DFT results

With DFT-PBEsol, we obtain for phosphorus substituting for antimony in Zr5TaSb2 [#15] (substituted fraction x = 1/8) a density of states within about 0.4 eV of the Fermi energy of 0.830 states/eV per atom.

With r2SCAN+rVV10, we obtain for TiTa2Mo6 [#162] a density of states within about 0.4 eV of the Fermi energy of 0.676 states/eV per atom.

With HSE03, we obtain for Y2RhPd [#123] a density of states within about 0.4 eV of the Fermi energy of 0.500 states/eV per atom.

Calculations on cadmium substituting for titanium in epsilon-dititanium nitride (substituted fraction x = 1/16) with DFT-r2SCAN yield a density of states within about 0.4 eV of the Fermi energy of 0.530 states/eV per atom.

Calculations on Nb2Mo2WAl [#8] with r2SCAN-L yield a density of states within about 0.4 eV of the Fermi energy of 0.823 states/eV per atom.

Calculations on ScHfRhZn [F-43m] with MS-PBEl yield a density of states within about 0.4 eV of the Fermi energy of 0.630 states/eV per atom.

Calculations on Sc2Rh4InAl [P4/mmm] with DFT-r2SCAN yield a density of states within about 0.4 eV of the Fermi energy of 0.262 states/eV per atom.

Calculations on YGa5Al [#123] with TASK yield a density of states within about 0.4 eV of the Fermi energy of 0.326 states/eV per atom.

With DFT-r2SCAN, we obtain for Hf3CSb [#63] a density of states within about 0.4 eV of the Fermi energy of 0.388 states/eV per atom.

Calculations on lead substituting for tin in WSnS2Se2 [#187] (substituted fraction x = 1/4) with HISS yield a density of states within about 0.4 eV of the Fermi energy of 0.262 states/eV per atom.

With DFT (LDA), we obtain for Ta3Sn [Pm-3n] a density of states within about 0.4 eV of the Fermi energy of 1.034 states/eV per atom.

With rev-vdW-DF2, we obtain for lead substituting for gold in CaAuBi [#36] (substituted fraction x = 1/8) a density of states within about 0.4 eV of the Fermi energy of 0.337 states/eV per atom.

With MS1, we obtain for TaVSi [P4/nmm] a density of states within about 0.4 eV of the Fermi energy of 0.502 states/eV per atom.

With BLYP, we obtain for germanium substituting for indium in Sc3InO2 [#59] (substituted fraction x = 1/4) a density of states within about 0.4 eV of the Fermi energy of 0.422 states/eV per atom.

Calculations on Ge6Si5C [#6] with MS-PBEl yield a density of states within about 0.4 eV of the Fermi energy of 0.052 states/eV per atom.

With DFT-r2SCAN, we obtain for a neutral W-on-Ti antisite in TiWAlC [P-6m2] (32-atom cell) a density of states within about 0.4 eV of the Fermi energy of 0.444 states/eV per atom.

Calculations on neutral antisite copper on the rhodium sublattice in RhAuCu4 [#216] (calculated in a cell of 24 atoms) with HLE17 yield a density of states within about 0.4 eV of the Fermi energy of 0.348 states/eV per atom.

Calculations on zirconium substituting for tantalum in TaW4Mo [#11] (substituted fraction x = 1/4) with DFT-HSE06 yield a density of states within about 0.4 eV of the Fermi energy of 0.337 states/eV per atom.

With DFT-PBEsol, we obtain for NbRuCu4 [#216] a density of states within about 0.4 eV of the Fermi energy of 0.599 states/eV per atom, a Hill shear modulus of 86.45 GPa, a Young's modulus (Voigt–Reuss–Hill average) of 229.0 GPa, a stiffness matrix element C11 of 360.0 GPa, a stiffness matrix element C12 of 146.2 GPa and a stiffness matrix element C44 of 74.98 GPa.

With HISS, we obtain for Ge2Si13C [#8] a density of states within about 0.4 eV of the Fermi energy of 0.008 states/eV per atom.

With BLYP, we obtain for a neutral B interstitial in Ti3NbRu4 [P4/mmm] (32-atom cell) a density of states within about 0.4 eV of the Fermi energy of 0.487 states/eV per atom.

With r2SCAN+D3(BJ)-ATM, we obtain for oxygen substituting for nitrogen in Sc3GeN2 [#194] (substituted fraction x = 1/12) a density of states within about 0.4 eV of the Fermi energy of 0.219 states/eV per atom.

With r2SCAN+SOC, we obtain for Pd12CuSb3 [#123] a density of states within about 0.4 eV of the Fermi energy of 0.497 states/eV per atom.

With DFT-PBEsol, we obtain for rubidium substituting for strontium in SrCuP [#187] (substituted fraction x = 1/8) a density of states within about 0.4 eV of the Fermi energy of 0.210 states/eV per atom.

Calculations on a neutral vacancy on the plutonium sublattice in PuOsB4 [#65] (calculated in a cell of 24 atoms) with DFT (LDA) (remark: not the ground state) yield a density of states within about 0.4 eV of the Fermi energy of 0.779 states/eV per atom, a spin polarisation near the Fermi level of 72.98 %, a total spin moment per cell of 12.79 Bohr magnetons and a maximum spin magnetic moment on a single atom of 3.986 Bohr magnetons.

Calculations on zirconium substituting for tantalum in Ta2Nb4Si5 [#15] (substituted fraction x = 1/8) with DFT-PBEsol yield a density of states within about 0.4 eV of the Fermi energy of 0.504 states/eV per atom.

With MS-B86bl, we obtain for neutral antisite silver on the platinum sublattice (site 4 of 4) in Y2Pt9Ag [#123] (calculated in a cell of 24 atoms) a density of states within about 0.4 eV of the Fermi energy of 0.708 states/eV per atom.

Calculations on Pd substituting for Pt (site 1 of 2) in Pt4Cu3 [R3] (1 in 16) with r2SCAN+SOC yield a density of states within about 0.4 eV of the Fermi energy of 0.743 states/eV per atom.

Calculations on a neutral Ge vacancy (3-fold site) in Ca3Pt2Rh2Ge4 [Immm] (33-atom cell) with DFT-r2SCAN yield a density of states within about 0.4 eV of the Fermi energy of 0.384 states/eV per atom.

With LAK, we obtain for Sc2Pd2Pb [#127] a density of states within about 0.4 eV of the Fermi energy of 0.461 states/eV per atom.

Calculations on Bi2Sb3GaTe9 [Cm] with DFT (LDA) yield a density of states within about 0.4 eV of the Fermi energy of 0.201 states/eV per atom.

Calculations on cadmium substituting for gallium in TlSe-type InGaSe2 (substituted fraction x = 1/8) with DFT-PBEsol yield a density of states within about 0.4 eV of the Fermi energy of 0.212 states/eV per atom.